* Rh3NiGa2 [P-3m1], +2.25% shear strain between [0001] and [11-20]: HISS net magnetization 0.33 Bohr magnetons per atom
* SnSiGe2 [P3m1]: r2SCAN meta-GGA formation energy 0.09 eV/atom
* tetragonal CuLa2Ca [P4/mmm]: HSE06 hybrid DFT density of states within about 0.2 eV of the Fermi energy 0.677 states/eV per atom
* trigonal B3GaAs4 [P3m1], on the lattice of B3GaP4: HSE06 hybrid DFT density of states within about 0.2 eV of the Fermi energy 0.073 states/eV per atom